{"formula": "Cl6 Li1 Pb2 Rb1", "sg": "#146", "xc": "r²SCAN+rVV10 shifted to the HSE06 gap", "photon energy hν at the 1 per micron onset of direct absorption [eV]": 4.32, "calculated energy difference ΔE (absorption onset minus band gap) [eV]": 0.14, "photon energy hν at the 10 per micron onset of direct absorption [eV]": 4.53, "direct optical absorption coefficient α at λ = 589 nm [per μm]": 0.00, "theoretical maximum power conversion efficiency of a 0.5 μm thick solar cell from direct absorption [%]": 0.0}
{"formula": "Ca4 F3 Mg4 O17 P4", "sg": "#5", "xc": "r²SCAN shifted to the HSE06 gap", "photon energy hν at the 1 per micron onset of direct absorption [eV]": 3.48, "calculated energy difference ΔE (absorption onset minus band gap) [eV]": 0.01, "photon energy hν at the 10 per micron onset of direct absorption [eV]": 9.36, "direct optical absorption coefficient α at λ = 589 nm [per μm]": 0.00, "theoretical maximum power conversion efficiency of a 0.5 μm thick solar cell from direct absorption [%]": 1.3}
{"formula": "In2 Na2 S3 Se1", "sg": "#5", "xc": "r²SCAN+rVV10 shifted to the HSE06 gap", "photon energy hν at the 1 per micron onset of direct absorption [eV]": 2.92, "calculated energy difference ΔE (absorption onset minus band gap) [eV]": 0.09, "photon energy hν at the 10 per micron onset of direct absorption [eV]": 3.83, "direct optical absorption coefficient α at λ = 589 nm [per μm]": 0.00, "theoretical maximum power conversion efficiency of a 0.5 μm thick solar cell from direct absorption [%]": 5.3}
{"formula": "K2CeCuF8", "sg": "P-1", "xc": "r²SCAN shifted to the HSE06 gap", "photon energy hν at the 1 per micron onset of direct absorption [eV]": 3.40, "calculated energy difference ΔE (absorption onset minus band gap) [eV]": 0.20, "photon energy hν at the 10 per micron onset of direct absorption [eV]": 3.57, "direct optical absorption coefficient α at λ = 589 nm [per μm]": 0.00, "theoretical maximum power conversion efficiency of a 0.5 μm thick solar cell from direct absorption [%]": 1.8}
{"formula": "Am1 O6 Sb1 Sr2", "sg": "#14", "xc": "r²SCAN shifted to the HSE06 gap", "photon energy hν at the 1 per micron onset of direct absorption [eV]": 3.08, "calculated energy difference ΔE (absorption onset minus band gap) [eV]": 0.07, "photon energy hν at the 10 per micron onset of direct absorption [eV]": 3.15, "direct optical absorption coefficient α at λ = 589 nm [per μm]": 0.00, "theoretical maximum power conversion efficiency of a 0.5 μm thick solar cell from direct absorption [%]": 3.0}
{"formula": "F7 Ge1 Li3", "sg": "#8", "xc": "r²SCAN shifted to the HSE06 gap", "photon energy hν at the 1 per micron onset of direct absorption [eV]": 8.17, "calculated energy difference ΔE (absorption onset minus band gap) [eV]": 0.16, "photon energy hν at the 10 per micron onset of direct absorption [eV]": 9.72, "direct optical absorption coefficient α at λ = 589 nm [per μm]": 0.00, "theoretical maximum power conversion efficiency of a 0.5 μm thick solar cell from direct absorption [%]": 0.0}
{"formula": "Fe2 O5 Sr2", "sg": "#55", "xc": "r²SCAN+U shifted to the HSE06 gap", "photon energy hν at the 1 per micron onset of direct absorption [eV]": 3.93, "calculated energy difference ΔE (absorption onset minus band gap) [eV]": 0.13, "photon energy hν at the 10 per micron onset of direct absorption [eV]": 4.11, "direct optical absorption coefficient α at λ = 589 nm [per μm]": 0.00, "theoretical maximum power conversion efficiency of a 0.5 μm thick solar cell from direct absorption [%]": 0.1}
{"formula": "Cl2 Co3 O10 Se4", "sg": "#12", "xc": "r²SCAN+U shifted to the HSE06 gap", "photon energy hν at the 1 per micron onset of direct absorption [eV]": 4.43, "calculated energy difference ΔE (absorption onset minus band gap) [eV]": 0.19, "photon energy hν at the 10 per micron onset of direct absorption [eV]": 4.96, "direct optical absorption coefficient α at λ = 589 nm [per μm]": 0.00, "theoretical maximum power conversion efficiency of a 0.5 μm thick solar cell from direct absorption [%]": 0.0}
{"formula": "BaPdCm2O5", "sg": "P4/mbm", "xc": "r²SCAN shifted to the HSE06 gap", "photon energy hν at the 1 per micron onset of direct absorption [eV]": 3.98, "calculated energy difference ΔE (absorption onset minus band gap) [eV]": 0.31, "photon energy hν at the 10 per micron onset of direct absorption [eV]": 4.08, "direct optical absorption coefficient α at λ = 589 nm [per μm]": 0.00, "theoretical maximum power conversion efficiency of a 0.5 μm thick solar cell from direct absorption [%]": 0.1}
{"formula": "B2 Cs2 O6 Ti1", "sg": "#166", "xc": "r²SCAN shifted to the HSE06 gap", "photon energy hν at the 1 per micron onset of direct absorption [eV]": 4.39, "calculated energy difference ΔE (absorption onset minus band gap) [eV]": 0.71, "photon energy hν at the 10 per micron onset of direct absorption [eV]": 4.67, "direct optical absorption coefficient α at λ = 589 nm [per μm]": 0.00, "theoretical maximum power conversion efficiency of a 0.5 μm thick solar cell from direct absorption [%]": 0.0}
{"formula": "F6 Ga1 In1", "sg": "#148", "xc": "r²SCAN shifted to the HSE06 gap", "photon energy hν at the 1 per micron onset of direct absorption [eV]": 7.29, "calculated energy difference ΔE (absorption onset minus band gap) [eV]": 0.31, "photon energy hν at the 10 per micron onset of direct absorption [eV]": 7.74, "direct optical absorption coefficient α at λ = 589 nm [per μm]": 0.00, "theoretical maximum power conversion efficiency of a 0.5 μm thick solar cell from direct absorption [%]": 0.0}
{"formula": "Cs1 O8 Pm1 Se2", "sg": "#147", "xc": "r²SCAN shifted to the HSE06 gap", "remark": "4f levels left out", "photon energy hν at the 1 per micron onset of direct absorption [eV]": 6.65, "calculated energy difference ΔE (absorption onset minus band gap) [eV]": 0.45, "photon energy hν at the 10 per micron onset of direct absorption [eV]": 7.37, "direct optical absorption coefficient α at λ = 589 nm [per μm]": 0.00, "theoretical maximum power conversion efficiency of a 0.5 μm thick solar cell from direct absorption [%]": 0.0}
{"formula": "Ba2 Br8 Cs1 La1", "sg": "#47", "xc": "r²SCAN+rVV10 shifted to the HSE06 gap", "photon energy hν at the 1 per micron onset of direct absorption [eV]": 5.00, "calculated energy difference ΔE (absorption onset minus band gap) [eV]": 0.55, "photon energy hν at the 10 per micron onset of direct absorption [eV]": 5.89, "direct optical absorption coefficient α at λ = 589 nm [per μm]": 0.00, "theoretical maximum power conversion efficiency of a 0.5 μm thick solar cell from direct absorption [%]": 0.0}
{"formula": "C20H20AgF6N4Sb", "sg": "I-4", "xc": "r²SCAN+rVV10 shifted to the HSE06 gap", "photon energy hν at the 1 per micron onset of direct absorption [eV]": 4.36, "calculated energy difference ΔE (absorption onset minus band gap) [eV]": 0.29, "photon energy hν at the 10 per micron onset of direct absorption [eV]": 4.69, "direct optical absorption coefficient α at λ = 589 nm [per μm]": 0.00, "theoretical maximum power conversion efficiency of a 0.5 μm thick solar cell from direct absorption [%]": 0.0}
{"formula": "Dy1 Er1 O2 S1", "sg": "#156", "xc": "r²SCAN shifted to the HSE06 gap", "remark": "4f levels left out", "photon energy hν at the 1 per micron onset of direct absorption [eV]": 4.79, "calculated energy difference ΔE (absorption onset minus band gap) [eV]": 0.67, "photon energy hν at the 10 per micron onset of direct absorption [eV]": 5.56, "direct optical absorption coefficient α at λ = 589 nm [per μm]": 0.00, "theoretical maximum power conversion efficiency of a 0.5 μm thick solar cell from direct absorption [%]": 0.0}
{"formula": "B1 Ga1 O4 Sr1", "sg": "#55", "xc": "r²SCAN shifted to the HSE06 gap", "photon energy hν at the 1 per micron onset of direct absorption [eV]": 6.04, "calculated energy difference ΔE (absorption onset minus band gap) [eV]": 0.44, "photon energy hν at the 10 per micron onset of direct absorption [eV]": 6.84, "direct optical absorption coefficient α at λ = 589 nm [per μm]": 0.00, "theoretical maximum power conversion efficiency of a 0.5 μm thick solar cell from direct absorption [%]": 0.0}